Simulation summary

formula; space group; theory; remark; result
monoclinic strontium calcium iodide (Sr2CaI6); C2/m; revTPSS; -; direction-averaged hole mass mh (harmonic mean) 0.961 mₑ
orthorhombic MgBeGe2N4; Ama2; HSE; -; direction-averaged hole mass mh (harmonic mean) 0.891 mₑ
AgSbS2; P2/c; mTASK; -; direction-averaged hole mass mh (harmonic mean) 0.503 mₑ
orthorhombic ordered Ba2Mg0.5Zn0.5Bi2; I222; GGA-PBEsol; -; "direction-averaged hole mass mh (harmonic mean) 0.187 mₑ; alloy formation enthalpy from the Ibam parent compounds Ba2MgBi2 and Ba2ZnBi2 5.070 meV per atom"
tetragonal titanium palladium gallium antimonide (Ti2Pd2GaSb); I-42d; GGA-PBEsol; -; direction-averaged hole mass mh (harmonic mean) 1.012 mₑ
monoclinic ordered Hg0.5Zn0.5S0.75Se0.25; Cm; r²SCAN; -; "direction-averaged hole mass mh (harmonic mean) 0.251 mₑ; Hill shear modulus 21.62 GPa; modulus of elasticity (Hill average) 58.30 GPa; ν_VRH 0.349; longitudinal acoustic velocity (polycrystalline average) 3.853 km/s; vt (polycrystal) 1.858 km/s"
Pb3S2Se; P21/m; WC; -; direction-averaged hole mass mh (harmonic mean) 0.120 mₑ
tetragonal hafnium molybdenum oxide (HfMoO4); I4_1/amd; r2SCAN+D3(BJ)-ATM; -; "direction-averaged hole mass mh (harmonic mean) 2.046 mₑ; highest spin moment of any atom 1.443 μB"
CoPTe; P213; r2SCAN+rVV10; -; direction-averaged hole mass mh (harmonic mean) 0.334 mₑ
rhombohedral silver manganese tin bromide (Ag2MnSnBr6); R-3; GGA-PBEsol; -; "direction-averaged hole mass mh (harmonic mean) 0.608 mₑ; highest spin moment of any atom 4.327 μB; magnetocrystalline anisotropy energy (positive for an easy axis) -0.008 meV per atom; magnetocrystalline anisotropy energy density (positive for an easy axis) -0.045 MJ/m³; orbital magnetic moment μL of the most magnetic species 0.013 μB"
monoclinic TiZr2SiO8; Pm; mBEEF; -; direction-averaged hole mass mh (harmonic mean) 1.624 mₑ
tetragonal CsHBr2; I4/mcm; r²SCAN; doubtful; direction-averaged hole mass mh (harmonic mean) 1.298 mₑ